Simulation summary

LDA predicts that rhombohedral GeSb<sub>2</sub>Se<sub>2</sub>Te<sub>2</sub> (R3m) has a calculated electronic gap between occupied and empty levels of 0.157 eV.